Computed values

r2SCAN+D3(BJ)-ATM run on hexagonal Fr3 I1 O1 (P63/mmc) (remark: doubtful) finished: harmonic mean of the directional hole effective masses = 2.436 m_0
r2SCAN+D3(BJ)-ATM run on monoclinic Cl2 I4 K2 Sn1 (C2/m) finished: harmonic mean of the directional hole effective masses = 0.860 m_0